Calculations on the (110) Nb2Ti surface (I4/mmm) (11.5 Å film) with r2SCAN+SOC yield a work function of 4.58 eV.